bare Co(0001) substrate, ordered monolayer of the phosphonic acid C4H11O3P (R-PO(OH)2 → RPO3* + H2, R = butyl), 3.81 molecules per square nanometre, with 1 in the computational cell | optB88-vdW on rev-vdW-DF2 geometries (remark: not checked against measurements; uncertain by about 0.2 μB) | ΔM_spin of the FM slab upon adsorption: 0.2 μB per molecule